Simulation summary

Q: What does DFT (LDA) give for polar Pca2₁ HfO₂ containing Mg on 6.25% of cation sites together with compensating O-site vacancies on 3.12% of O sites ((111) film at 0% biaxial strain, one quasi-random Hf30Mg2O62 cell, single domain, axis 1 the long one and 3 along the polarization as counted from fluorite) (remark: not checked against measurements)?
A: The stiffness tensor element c44 is 80 GPa, the stiffness tensor element c55 is 86 GPa and the stiffness tensor element c66 is 113 GPa.

Q: What does ωB97M-V//ωB97X-D3(BJ) give for the gas-phase dissociative electron attachment e⁻ + SnH(OH)3 → Sn(OH)3 + H⁻ (remark: not checked against measurements)?
A: The thermodynamic energy threshold E_thr at 0 K is 2.28 eV.

Q: What does DFT-PBEsol give for Al on Cu's site next to a vacancy of Cu in Cu (space group Fm-3m) (in the lowest form on its migration path) (remark: a rival form or path lies close; this method missed its lab check)?
A: The Ω_rel is -1.5 Å3.

Q: What does r²SCAN + Boltzmann transport with a constant mean free path give for MnP-type MoAs (space group Pnma) (r2SCAN structure, axes b < a < c) (remark: this method missed its lab check)?
A: The apparent charge-carrier density from the modulus of the mean Hall constant at 295 K is 2.07 ×10²² cm⁻³ and the μH(295 K) per nm of mean free path is 1.59 cm2/V·s.

Q: What does PBE0-D3(BJ)/SMD//B3LYP-D4 give for the breaking of the germanium–germanium bond in GeH₂(GeH₃)-GeH₃ (a molecular model of germanium) by the OH⁻ anion with the N(CH₃)₄⁺ cation in water (3 further explicit waters, etchant at 1 mol/L, its parts already together, direct path with no adduct) (remark: this method missed its lab check)?
A: The relative Gibbs energy of the pre-reactive complex (25 °C, separated reactants as zero) is 19.4 kJ/mol, the ΔG(separated reactants → intermediate) at 25 °C, with the bond cleaved and a new substituent on the central atom is 79.5 kJ/mol, the ΔG‡(TS2, H transfer) measured from the separated reactants at 25 °C is 96.7 kJ/mol and the G(product complex) − G(separated reactants) at 25 °C is 40.8 kJ/mol.

Q: What does DFT (LDA) give for wurtzite AlN with Mg on 16.7% of the cation sites and Ta on 8.33% of the cation sites ((0001) film at 0% biaxial strain, one quasi-random Al36Mg8Ta4N48 cell, single domain) (remark: not checked against measurements)?
A: The stiffness tensor element c11 is 331 GPa, the stiffness tensor element c12 is 138 GPa, the stiffness tensor element c13 is 118 GPa, the stiffness tensor element c33 is 270 GPa and the stiffness tensor element c44 is 99 GPa.

Task: estimate the PBEsol + Boltzmann transport with electron-phonon scattering result for SrHg (space group Pm-3m) (remark: the same calculation in r2SCAN missed its lab check on Hall coefficients for a constant mean free path).
Answer: ordinary low-field Hall coefficient RH at 295 K (negative for electrons) 0.303 ×10⁻¹⁰ m³/C and Hall mobility limited by electron-phonon scattering at T = 295 K 1.7 cm2/V·s

Task: estimate the PBE0-D3(BJ)//ωB97X-D3(BJ) result for the gas-phase oxygen transfer Ir(C2H4)Cp + N2O → IrO(C2H4)Cp + N2 (remark: the same calculation in ωB97M-V missed its lab check on transition metals' reaction enthalpies).
Answer: ΔH_rxn at 298 K -173.7 kJ/mol

Task: estimate the DFT (r2SCAN) result for the Pt interstitial in alpha-quartz SiO₂ (net spin 0 μB at charge 0 and 1 μB at charge -1) (remark: one charge is never the lowest (negative U); this method missed its lab check).
Answer: (0/-) thermodynamic transition level above the valence band edge 5.42 eV and (0/-) thermodynamic transition level below the conduction band edge 1.19 eV

Q: What does r²SCAN molecular dynamics give for the recoil ejection of SiH from the surface of Si(111), with one H on each top Si atom (kick along the outward normal to the group SiH as a whole, which has 3 Si-Si bonds to the surface and whose Si lies 1.50 Å below the highest atom, 1.15 nm² cell at 0 K, one trajectory after a recoil of 8.74 eV)?
A: The magnetic moment summed over the atomic spheres of the SiH at 110.43 fs is 0.28 Bohr magnetons.

Q: What does ωB97M-V//ωB97X-D3(BJ) give for the gas-phase reaction Al(CH3CH(CH3)O)(CH3)2 + Si(OH)(CH3)(OSiH3)2 → Al(OSi(CH3)(OSiH3)2)(CH3)2 + CH3CH(CH3)OH (second reactant: a molecular model of a silanol beside a methyl; surface modeled: a low-k organosilicate) (remark: not checked against measurements; the pair has a much lower bound form, so the molecule may stay on the site instead; the new group bends back onto the metal, which a surface may not allow)?
A: The ΔH_rxn at 298 K is -33.4 kJ/mol, the reaction Gibbs free energy (T = 100 °C, p = 1 bar) is -18.7 kJ/mol, the reaction Gibbs free energy (T = 200 °C, p = 1 bar) is -15.7 kJ/mol, the reaction Gibbs free energy (T = 300 °C, p = 1 bar) is -12.8 kJ/mol and the reaction Gibbs free energy (T = 400 °C, p = 1 bar) is -10.1 kJ/mol.

Q: What does scalar-relativistic ωB97M-V give for the isolated neutral F–Mn diatomic system (lowest electronic state found, spin-unrestricted) (remark: unlike r2SCAN's)?
A: The number of spin-up minus spin-down electrons with the atoms 0.4 Å apart is 2, the number of spin-up minus spin-down electrons with the atoms 0.6 Å apart is 0.00, the number of spin-up minus spin-down electrons with the atoms 0.7 Å apart is 0.00, the number of spin-up minus spin-down electrons with the atoms 1 Å apart is 0.00 and the number of spin-up minus spin-down electrons with the atoms 1.5 Å apart is 4.